- BeMgSi2As4 (I-42m): r2SCAN density 3.847 g/cm³, mean distance to the nearest neighbour 2.325 Å, lattice constant a 5.486 Å, lattice constant c 11.16 Å, mean distance from the Si site to its 4 nearest neighbours 2.395 Å